First-principles data

Within r2SCAN-D4//ωB97X-D3(BJ), electron ionization of gaseous Ir(CO)(NO) with neutral loss of Ir(NO) to leave CO⁺ and 2 free electrons (remark: not checked against measurements) is found to have a 0 K thermochemical threshold energy of 16.82 eV.
HfCl4 on GaAs(110) with full OH coverage of the top Ga atoms and full H coverage of the top As atoms (one per atom) (coverage 0.74 per nm², intact) was studied in r2SCAN+rVV10 (remark: the surface is metastable, as it has a lower form; at best metastable, as a reacted form is lower in r2SCAN+rVV10), where its net atoms-in-molecules (Bader) charge on the adsorbate equals -0.10 e and its vacuum level shift ΔE_vac due to adsorption equals 1.32 eV.
An O atom (bonded to 2 In and 2 Zn; 3.29 Å from the defect) at an O vacancy (charge +2; the missing O was bonded to 1 Ga and 2 Zn; nearest metals Zn at 2.0 Å, Zn at 2.0 Å, Ga at 2.6 Å, Ga at 2.9 Å and In at 3.7 Å) in non-crystalline InGaZnO4 was studied in r2SCAN (remark: not checked against measurements; a learned potential made the glass; includes a lasting rearrangement of the glass; without the cell's charged background, about 0.2 eV higher per unit of positive charge; with the core hole its sign may differ), where its initial-state O 1s core-level shift (CLS) from the mean O binding energy in the defect-free film equals 0.02 eV and its initial-state O 1s core-level shift (CLS) from the same atom's binding energy in the pristine structure equals 0.11 eV.
Ti2InN (space group P63/mmc) (r2SCAN structure) was studied in HSE06, where its ρλ along the a axis at constant λ equals 19.0 ×10⁻¹⁶ Ω m², its ρλ along the c axis at constant λ equals 13.9 ×10⁻¹⁶ Ω m² and its ρ_0λ from the directionally averaged conductivity in the constant-mean-free-path approximation equals 17.0 ×10⁻¹⁶ Ω m².
Within RPBE on r2SCAN geometries, a Cr_Al center in copper dialuminide (CuAl2) (space group I4/mcm) (remark: not checked against measurements) is found to have a defect formation energy of dissolved Cr, chemical potentials fixed by bulk Cr and bulk Al of 0.80 eV.
Within RPBE//r2SCAN+rVV10, the etch step (*C)2SiF2 + HF(g) + H2O(g) → (*C)SiF3 + *CH + H2O(g) (HF breaking the Si-C back bond, with H2O as the proton's relay; once the site has reacted with 1 HF) on (0001) face of 4H-SiC with one hydrogen atom bonded to every surface silicon atom (0.98 nm² cell) (remark: not checked against measurements; on the hexagonally stacked one of this polytype's two terraces; other bonds change too) is found to have a ΔE (separated reactants → separated products) of -0.49 eV, a reaction energy from separated reactants to adsorbed products of -0.48 eV and a desorption energy of the gas-phase product of -0.01 eV.
Within r2SCAN ΔSCF on r2SCAN+rVV10 geometries, a surface O atom (bonded to 3 Ru, and to Si of the adsorbate; 0.2 Å above the adsorbate-free surface's top heavy atom) beside reacted SiHMe3 (split into C3H9Si (on O) and H (on Ru)) on Ru(0001) surface with a 1/4 ML p(2×2) oxygen adlayer in hcp hollow sites (coverage 0.99 per nm²) (remark: its lab check passed, but had no case like this; other products may be lower) is found to have an O 1s binding energy (referenced to the Fermi level, calibrated to one measured line) of 531.22 eV.
Within ωB97M-V//ωB97X-D3(BJ), the gas-phase ion-pair formation e⁻ + InF3(SMe2) → InF3⁻ + Me2S⁺ + e⁻ (remark: not checked against measurements) is found to have a 0 K thermochemical threshold energy of 7.39 eV.
Within B2GP-PLYP-D3(BJ)//ωB97X-D3(BJ), the gas-phase dissociative electron attachment e⁻ + InMe(iBu) → In(iBu)⁻ + CH3 (remark: not checked against measurements) is found to have a 0 K thermochemical threshold energy of 0.85 eV.
Within rev-vdW-DF2, the reaction OH* → H* + O* on N/Ti-terminated TiN(100) (remark: not checked against measurements) is found to have a reaction energy at infinite separation of the adsorbed species of 0.56 eV.
Within HSE06, interstitial H in a stack of amorphous HfO2 and amorphous SiO2 between TiN(001) electrodes with 1.7 more O per nm² (3.2 Å inside the electrode from interface 1 (with the amorphous HfO2), 8.6×10¹³ per cm²) (remark: one site in one model) is found to have a hydrogen Bader charge of -0.39 e.
an isolated neutral Cr–Hf atom pair (lowest electronic state found, head-on collision, by centre-of-mass energy) was studied in scalar-relativistic ωB97M-V (remark: not checked against measurements), where its r_min(E = 300 eV) equals 0.832 Å, its r_min(E = 1000 eV) equals 0.623 Å and its r_min(E = 3000 eV) equals 0.4497 Å.
the gas-phase reaction PH2(tBu) + HF → PH(tBu)F + H2 was studied in r2SCAN-D4//PBE0-D3(BJ) (remark: not checked against measurements; the barrier from the reactants' complex may be much higher), where its enthalpy of activation, ΔH‡, at T = 298 K for a single step, with separated reactants as the zero of enthalpy equals 217.9 kJ/mol.
the gas-phase ion-pair formation e⁻ + Nb(NtBu)Cl → NbCl⁻ + NtBu⁺ (rearranged) + e⁻ was studied in B2GP-PLYP-D3(BJ)//ωB97X-D3(BJ) (remark: not checked against measurements; a ground state's spin is unsure), where its 0 K thermochemical threshold energy equals 10.86 eV.
Within ωB97X-D3(BJ), the transition state for HN(CH3)2 + cyclo[OSiH2OSiH2OSiH2] → CH3N(CH3)SiH2OSiH2OSiH2OH in the gas phase (singlet path; second reactant: a molecular model of a siloxane ring of three Si; surface modeled: silica) is found to have a r(H–N) for the bond being broken of 1.10 Å, a bond order (Mayer) of the H–N bond undergoing cleavage of 0.75, a r(Si–O) for the bond being broken of 2.53 Å, a bond order (Mayer) of the Si–O bond undergoing cleavage of 0.21, a r_H–O (forming bond) of 1.44 Å and a Mayer bond order between the bond-forming H and O atoms of 0.25.
Within LDA, the tetragonal P42/nmc phase of Hf0.25Zr0.75O2 with 3.12% of the O sublattice left vacant without charge compensation (stress-free, one quasi-random Zr24Hf8O62 cell) (remark: not checked against measurements) is found to have a shortest pseudocubic lattice parameter of 5.020 Å, a median of the three pseudocubic lattice parameters of 5.020 Å and a longest pseudocubic lattice constant of 5.101 Å.
Within ωB97X-D3(BJ) (ωB97X-V for some structures), the gas-phase silylation MoOF4 + SiH4 → MoO(SiH3)F3 + HF is found to have a ΔS‡(298 K, 1 bar) relative to separated reactants on the singlet surface of -127.9 J/(mol K) and a zero-point vibrational energy contribution to the enthalpy of activation from separated reactants along the singlet path of -2.2 kJ/mol.
an isolated pair of neutral Ti and I atoms (lowest electronic state found, spin-unrestricted) was studied in scalar-relativistic Hartree-Fock (remark: unlike r2SCAN's), where its net number of unpaired electrons at 0.25 Å equals 3 and its net number of unpaired electrons at 1.6 Å equals 3.
Within HSE06-D3(BJ)//r2SCAN+rVV10, the etch step CHF3(g) → CHF2 (on 1 Si) + F (on 1 Si) (CHF3 breaking its C-F bond) on bare Si(100), with buckled dimers (p(2×2)) (1.18 nm² cell) (remark: not checked against measurements) is found to have a ΔE‡ relative to the adsorbed state of 0.75 eV, a transition-state energy vs. reactants at infinite separation of 0.51 eV, a reverse reaction barrier of 2.97 eV and an effective activation energy E_a,eff (largest uphill climb from any state to a later one) of 0.75 eV.
Within PBEsol, polar orthorhombic (Pca21) HfO2 with Sn on 25% of the cation sites (stress-free, one quasi-random Hf24Sn8O64 cell) (remark: not checked against measurements) is found to have a mean electronic dielectric constant of 5.14.
Within B3LYP-D4/C-PCM with no outer waters, the monocation [Ni(CHN4)(H2O)5]⁺ in water solution (octahedral, triplet, ligand bound by 1 ring N; ligand, in any protonation state: tetrazolate) is found to have a bond distance between the nickel centre and the N donor in the ligand ring of 2.026 Å, a distance from Ni to the nearest coordinated water oxygen of 2.090 Å and a largest Ni–O_w bond distance of 2.109 Å.
An O atom (bonded to 4 In; 3.69 Å from the defect) at interstitial H (charge -1; as a hydroxyl; nearest metals In at 2.9 Å, In at 2.9 Å, In at 2.9 Å, In at 3.0 Å and In at 3.0 Å) in non-crystalline In2O3 was studied in LAK on r2SCAN geometries (remark: such values missed their lab check; a learned potential made the glass; it may ionize in a larger cell; metals trap two of the electrons, and in HSE06 such forms are almost never as stable as charge +1; includes a lasting rearrangement of the glass), where its C_Q(¹⁷O) equals -2.63 MHz.
The reaction N-H* + Ru(EtCp)2 → N-Ru(EtCp)* + EtCpH (Ru(EtCp)2 = bis(ethylcyclopentadienyl)ruthenium) at a full inhibitor layer of hexafluoroacetylacetone (enol) (bound by Hhfac + NH2* → C5HO2F6* + NH3; 1.7 per nm²) on amorphous Si3N4 with 4.3×10¹⁴ cm⁻² NH2 and 4.3×10¹⁴ cm⁻² NH (1.16 nm² cell, gas at 10 Pa) was studied in transition-state theory on HSE06-D3(BJ)//r2SCAN+rVV10 (remark: not checked against measurements; its edge-sharing tetrahedra may be unusually reactive; one patch of a glass that a learned potential made; the slab has a lower form; with estimated vibrations), where its Arrhenius activation energy of the reaction from the adsorbed state at 250 °C equals 3.33 eV, its log10 of the first-order rate constant for reaction of the adsorbed species, in s⁻¹, at 250 °C equals -19.1, its log10 of the back-reaction rate constant in s⁻¹ at 250 °C equals 9.0, its E_a for desorption of the gaseous product (Arrhenius, 250 °C) equals 1.00 eV, its base-10 logarithm of the product desorption rate constant in s⁻¹ at 250 °C equals 8.7 and its log10 of the reactive sticking probability at 250 °C equals -33.3.
ThSi2-type yttrium disilicide (r2SCAN structure) was studied in LAK + Boltzmann transport with a constant mean free path (remark: not checked against measurements), where its relative resistivity change in a transverse magnetic field (orbital effect, averaged over three axes, B times mean free path of 100 T nm) equals 2.2 %, its relative resistivity change in a transverse magnetic field (orbital effect, averaged over three axes, B times mean free path of 1000 T nm) equals 62 %, its orbital magnetoresistance with field parallel to current (average of three axes, B times mean free path = 100 T nm) equals 1.5 % and its orbital magnetoresistance with field parallel to current (average of three axes, B times mean free path = 1000 T nm) equals 27 %.
Within r2SCAN ΔSCF on r2SCAN+rVV10 geometries, a surface Ni atom (bonded to 5 Si, and to Cl of the adsorbate; level with the adsorbate-free surface's top heavy atom) beside reacted MoCl5 (split into Cl4Mo (on Ni and Si) and Cl (on Si)) on bare NiSi (010) substrate (Pnma axes, b < a, c) (coverage 0.89 per nm²) (remark: its lab check passed, but had no case like this; the thin slab distorts; the surface is metastable, as it has a lower form; other products may be lower) is found to have a Ni 2p3/2 relative binding energy (substrate line set to zero) of -1.22 eV, an initial-state Ni 2p3/2 chemical shift referenced to the substrate signal of -0.92 eV and a final-state (screening) contribution to the Ni 2p3/2 binding energy shift from the substrate line of -0.30 eV.
the gas-phase dissociative ionization e⁻ + Y(EtCp)3 → Y(EtCp)2⁺ (rearranged) + EtCp + 2 e⁻ was studied in ωB97M-V//ωB97X-D3(BJ) (remark: not checked against measurements), where its 0 K thermochemical threshold energy equals 8.34 eV.
Within r2SCAN, ZrO2 with the monoclinic P21/c structure, Co acceptors on 3.12% of the cation sublattice, O-site vacancies (1.56%) providing charge compensation (stress-free, one quasi-random Zr31CoO63 cell) (remark: not checked against measurements) is found to have a shortest pseudocubic lattice parameter of 5.157 Å, a median of the three pseudocubic lattice parameters of 5.214 Å and a longest pseudocubic lattice constant of 5.329 Å.
A V_Zr center in m-zirconia (charge -3, spin 1/2, about C1 symmetry, nucleus: Zr with 7 O at 2.07 to 2.25 Å, 3.2 Å from the atom with the most spin) was studied in DD-PBE0 on HSE06 geometries (remark: this charge is never the stable one; the isotropic part lacks core polarization), where its b(⁹¹Zr) (axial hf coupling, A∥ = a + 2b) equals -0.08 MHz.
PH3/Rh(111), clean surface (coverage 1.01 per nm², intact) was studied in r2SCAN+rVV10 (remark: at best metastable, as a reacted form is lower in r2SCAN+rVV10), where its shortest P-Rh bond length between adsorbate and surface equals 2.19 Å and its largest adsorption-induced change in P-H bond length equals -0.006 Å.
Si-site P-doped Si3Ge (P-4m2, P/(P+Si) = 2.08%, N_P = 7.5×10²⁰ cm⁻³) (ordered alloy, periodic array of neutral dopants, site beside 4 Si, at the undoped r2SCAN lattice, site symmetry -42m, no spin-orbit coupling) was studied in r2SCAN (remark: not checked against measurements; another form is close in energy, and other methods may prefer it; the sampled k-points may miss some valleys), where its Fermi energy measured from the bottom of the conduction band in the dopant-free host with as many added electrons and a uniform neutralizing background equals 0.397 eV.
Within r2SCAN + a Boltzmann size-effect model, silver (Ag) ((110) top surface, current along [1-10], single crystal with fully diffuse surfaces) (remark: not checked against measurements) is found to have a square-wire resistivity at 295 K and 5 nm linewidth of 13.8 micro-ohm cm, a square-wire resistivity at 295 K and 10 nm linewidth of 8.16 micro-ohm cm and a square-wire resistivity at 295 K and 20 nm linewidth of 5.17 micro-ohm cm.
Within transition-state theory on r2SCAN+rVV10, a lone Al adatom on an Zn-doped Al(111) surface (1/4 of top-layer sites substituted) (remark: not checked against measurements; the added element's arrangement is assumed; only a scale, as the barrier is under 3 kT) is found to have a rate constant k_hop(250 °C) per path, easiest direction of 2.1e+11 s⁻¹ and a rate constant k_hop(400 °C) per path, easiest direction of 3.9e+11 s⁻¹.